Calculated properties

Q: What does PBEsol ΔSCF on r2SCAN+rVV10 geometries give for an O atom (in a molecule with no bond to the surface; bonded to C; accepting an H bond from O) of intact adsorbed tBuCOOH on TMS-functionalized α-cristobalite SiO2(101) with 2.4 O-TMS and 2.4 OH per nm² (at a coverage of 0.61/nm²) (remark: its lab check passed, but had no case like this; one of several forms of this termination; at best metastable, as a reacted form is lower)?
A: The O 1s binding energy (referenced to the vacuum level of the adsorbate-free surface, calibrated to one measured line) is 536.96 eV and the O 1s core-level shift with respect to the substrate line is -0.26 eV.

Task: estimate the r2SCAN+rVV10 result for the band of the bend of OH bonded to Ga (one mode per cell) at the reacting site after the step O-Si(SiCl3)Cl2* + H2O → O-Si(SiCl3)Cl(OH)* + HCl (earlier: Si2Cl6 binds at O-H and loses Cl as HCl; SiCl3 = trichlorosilyl) on amorphous InGaZnO4 surface with 6.9 OH groups per nm² (1.2 nm² per periodic cell) (remark: such values missed their lab check in r2SCAN+rVV10; one small patch, and a learned potential made the glass; the product may have lower forms).
Answer: harmonic vibrational frequency 859 cm⁻¹ and harmonic vibrational frequency upon H-to-D isotopic substitution 659 cm⁻¹

Task: estimate the LC-ωPBE-D3(BJ)/SMD//B3LYP-D4 result for the breaking of the Sc-O bond in a cluster model of Sc2O3, Sc(OH)F(H2O)-OSc(OH)2(H2O), by HF with H3O⁺ participation in the aqueous phase (with 3 extra waters treated explicitly, 1 mol L⁻¹ preassembled etchant, metal first coordinates the incoming group) (remark: this method missed its lab check; another path, with a much lower barrier, may be taken instead; the metal has fewer neighbors than in many solids, so may react far more easily than its film; the metal may hold too few waters; ωB97M-V's barriers on metals are below measured ones; forms with a further bridge, which can be much lower, were left out).
Answer: log10 of the reaction rate per bond in 1/s from the Eyring equation at 25 °C with the preassociated etchant complex at 1 M 5.1

Q: What does r²SCAN give for Nd-doped polar orthorhombic ZrO2 (Pca2₁) with Nd on 6.25% of cation sites and charge-compensating vacancies on 1.56% of O sites ((111) film, equibiaxial strain -2%, one SQS realization, cell contents Zr30Nd2O63) (remark: not checked against measurements)?
A: The cell parameter a is 5.261 Å, the cell length b is 5.076 Å and the c is 5.128 Å.

Task: estimate the HSE06-D3//r2SCAN+rVV10 result for clean beta-phase Si3N4(0001) substrate after W(CO)6 adsorption (molecular adsorption, coverage 0.67 nm⁻²) (remark: not checked against measurements; the surface is metastable, as it has a lower form).
Answer: adsorption energy, defined as E(adsorbate/surface) − E(surface) − E(free adsorbate) -5.61 eV

Task: estimate the HSE06 ΔSCF on r2SCAN+rVV10 geometries result for a C atom (bonded to 3 H and N; one of 8 alike) of intact adsorbed Sn(NMe2)4 on fluorinated (-111) surface of monoclinic HfO2 with 18.3 F atoms per nm² (at a coverage of 0.76/nm²) (remark: its lab check passed, but had no case like this; the surface is metastable, as it has a lower form; a bond of the surface opens).
Answer: C 1s binding energy (referenced to the vacuum level of the adsorbate-free surface, calibrated to one measured line) 292.68 eV

Task: estimate the LAK on r2SCAN geometries result for an O atom (bonded to 1 In and 3 Zn; to 2 In and 2 Zn without the defect; 1.75 Å from the defect) at interstitial H (charge -1; as a hydroxyl; nearest metals Zn at 2.4 Å, Zn at 2.4 Å, In at 2.6 Å, In at 2.7 Å and Zn at 2.7 Å) in amorphous In-Zn oxide (In:Zn = 1:2) (remark: such values missed their lab check; a learned potential made the glass; it may ionize in a larger cell; metals trap two of the electrons, and in HSE06 such forms are almost never as stable as charge +1; includes a lasting rearrangement of the glass).
Answer: electric quadrupole coupling constant C_Q of the O-17 nucleus 1.11 MHz

Q: What does r²SCAN give for interstitial I (I_i) in TaC (Fm-3m, #225) (most stable configuration, I on the site of a displaced C atom, 6 Ta and 12 C neighboring I, host C left off lattice positions, relative to I2 gas) (remark: not checked against measurements; the small cell strains the interstitial, raising its energy)?
A: The E_sol (no ZPE) is 14.22 eV and the dissolution energy including zero-point vibrational energy is 14.25 eV.

Q: What does harmonic transition-state theory on rev-vdW-DF2 give for the reaction Ru(dmpd)2* → Ru(dmpd)* + dmpd* on Ru(0001) precovered with 5.0 H per nm² (1.59 nm² cell, dmpd: 2,4-dimethylpentadienyl) (remark: this method missed its lab check on clean surfaces' barriers; the barrier may be far too high, as the path may not begin at the reactant's lowest pose; the search may have missed a lower arrangement of the layer; DFT didn't follow the whole path; the saddle is mainly another motion than the bond's breaking; may be too fast, as any rise to the separated fragments isn't counted)?
A: The log₁₀ of the forward rate constant k_f (s⁻¹) at 200 °C is 4.0, the log₁₀ of the forward rate constant k_f (s⁻¹) at 300 °C is 5.6 and the log₁₀ of the forward rate constant k_f (s⁻¹) at 400 °C is 6.7.

Q: What does PBE0-D3(BJ)//ωB97X-D3(BJ) give for the product complex (PC) of the gas-phase silylation reaction Sn(N(CH3)2)4 + SiH4 → Sn(N(CH3)2)3(SiH3) + HN(CH3)2 (S = 0) (remark: not checked against measurements)?
A: The 298 K enthalpy referenced to the isolated reactants is -63.0 kJ/mol.

Q: What does r²SCAN give for a freestanding (111) thin film (t = 1.19 nm) of Ag (Fm-3m, #225) (slab of 5 atomic layers, ordered F adlayer (6.9 atoms/nm²) on the top surface) (remark: not checked against measurements)?
A: The [E(slab + n F) − E(slab) − (n/2) E(F2)]/n without ZPE is -2.69 eV.

Q: What does LDA + Kubo-Greenwood on PBEsol geometries give for randomly distributed substitutional Ag on Ti sites in TiSi2 (Fddd, #70) (concentration 36% on the titanium sublattice, 11.9 per 100 sites overall, frozen ions, orientationally averaged)?
A: The residual resistivity ρ_0 is 166 μΩ cm and the specific residual resistivity of the defects ρ_0/c is 14 μΩ cm per % of sites.

Q: What does r²SCAN give for P21/c Hf0.5Zr0.5O2 with 6.25% of the cations replaced by Sr, charge-balanced by O vacancies at 3.12% site concentration (epitaxial constraint: polar phase (001), biaxial strain -2%, orientation of lowest energy for this phase, 1 SQS, Hf15Zr15Sr2O62) (remark: not checked against measurements)?
A: The energy referenced to the polar Pca21 film is -19.2 meV per formula unit.

Task: estimate the r2SCAN+rVV10 result for the reaction As(CH3)3(g) → As(CH3)2* + CH3* (dissociative adsorption; As(CH3)2 goes to the As atom and CH3 to the Al atom) at two bonded surface atoms (bare Al and bare As) on bare AlAs(110) (A_cell = 1.36 nm²) (remark: charges from the smooth valence density).
Answer: total Bader charge of the incoming gas-phase atoms at the transition state -0.34 e and total Bader charge of the atoms that came from the gas, with the products adsorbed -0.62 e

Task: estimate the rev-vdW-DF2 result for a MoO2Br2 surface species on tetragonal MoSi2(110) with Mo and Si in the outermost layer (remark: this method missed its lab check).
Answer: energy of adsorption (negative = exothermic) -3.97 eV and E_f (vs. Mo(s), HBr(g), H2O(g), H2(g)) -4.60 eV

Task: estimate the ωB97M-V/SMD//B3LYP-D4 with 12 explicit outer waters plus a DLPNO-CCSD(T) correction found without them result for the aqueous equilibrium [Hf(OH)6]²⁻ + C2H4O3 ⇌ [Hf(C2H2O3)(OH)4]²⁻ + 2 H2O (ligand, in any protonation state: glycolate) (remark: not checked against measurements, and ωB97M-V/SMD's mean absolute error on binding constants is 2.5 log units; a structure keeps a stray imaginary mode).
Answer: common logarithm of the reaction equilibrium constant at 25 °C 11.6

Task: estimate the HSE06 result for Ag on Zn's site next to a vacancy of O in wurtzite ZnO (P63mc) (charge +2, spin 1/2, about Cs symmetry, nucleus: Zn with 4 O at 1.96 to 1.98 Å, 3.52 Å from the atom with the most spin) (remark: the isotropic part lacks core polarization).
Answer: ⁶⁷Zn principal hyperfine coupling constant (smallest in magnitude) -3.85 MHz, intermediate-magnitude principal value of the ⁶⁷Zn hyperfine tensor -5.98 MHz and zinc-67 hyperfine interaction along the principal axis of strongest coupling -7.61 MHz

Task: estimate the HSE06 result for a Pt dopant on a Ge site (Pt_Ge) in Ge4Se3S (P-1, #2) (ordered alloy, host site 2i (neighbors: 1 × S, 2 × Se, ⟨d⟩ = 2.53 Å)) (remark: a charge may not be stable; a further charge may be stable).
Answer: most positive stable charge state 1 e

Q: What does ωB97M-V/SMD//B3LYP-D4 give for Si-Si bond cleavage in Si(NH2)3-SiH3 by HF2⁻ in aqueous solution (Si-rich SiN_x cluster model) (1 M etchant, 3 more waters treated explicitly, associative channel) (remark: this method missed its lab check; probably overstates the barrier, as another protonated group would leave first; a lower path may exist)?
A: The electronic part (gas phase) of the Gibbs activation barrier at 25 °C is 67.9 kJ/mol, the continuum solvation component of the Gibbs free energy barrier at 25 °C is -4.3 kJ/mol, the zero-point energy contribution to the Gibbs free energy of activation at 25 °C is -3.7 kJ/mol, the thermal enthalpy part of the Gibbs energy barrier at 25 °C is -1.2 kJ/mol and the −TΔS contribution to ΔG‡ at 25 °C is 3.4 kJ/mol.

Task: estimate the r2SCAN ΔSCF on r2SCAN+rVV10 geometries result for a Si atom (in SiH3; bonded to 3 H, and to Al of the surface) of the adsorbed product of the step SiH4 → SiH3* + H* on pristine aluminum (111) substrate (at a coverage of 0.91/nm²) (remark: its lab check passed, but had no case like this; the product may have lower forms).
Answer: Si 2p3/2 core-level binding energy relative to E_F (calibrated against one experimental peak) 99.20 eV

Task: estimate the LC-ωPBE-D3(BJ)/SMD//B3LYP-D4 result for Si-Si bond cleavage in Si(SiH3)F2-SiH3 (a cluster model of silicon) by HF2⁻ in aqueous solution (1 M etchant, 4 more waters treated explicitly, associative channel) (remark: this method missed its lab check; no saddle was found, so a constrained structure stands in for it).
Answer: Gibbs free energy change at 25 °C from the separated reactants to transition state 1 (Si-F bond-forming step) 35.6 kJ/mol

Task: estimate the HSE06 result for a Ge–Hf defect pair (Ge_Zr–Hf_Zr) in monoclinic ZrO2 (P21/c, #14) (charge +1, spin 1/2, about C1 symmetry, nucleus: O with 3 Zr at 2.06 to 2.15 Å, 2.62 Å from the atom with the most spin).
Answer: ¹⁷O principal hyperfine coupling constant (smallest in magnitude) 1.00 MHz, oxygen-17 hyperfine interaction tensor eigenvalue with the middle absolute value 1.27 MHz, principal component of A(¹⁷O) with the largest absolute value -35.2 MHz and core spin-polarisation contribution to A_iso(¹⁷O) 10.2 MHz

Q: What does r2SCAN+rVV10 give for CoCp2 adsorbed on 4H-SiC(0001), with one H on each top Si atom (molecular adsorption, coverage 1.02 nm⁻²) (remark: the gap nearly closes, so it's sensitive to the cell and method)?
A: The net charge of the adsorbed species by Bader partitioning is 0.02 e, the change in vacuum level on adsorption is -0.18 eV and the absolute Hirshfeld spin moment of the adsorbate is 0.98 μ_B.

Q: What does r²SCAN give for Os diffusion via vacancies in Rh (Fm-3m, #225) (on the Rh sublattice, in a pair with one Rh vacancy) (remark: not checked against measurements)?
A: The barrier to long-range 3D migration is 2.58 eV, the highest transition-state energy among the impurity hops, referenced to the ground-state impurity–vacancy complex is 2.58 eV and the solute–vacancy binding energy (positive = attractive) is 0.02 eV.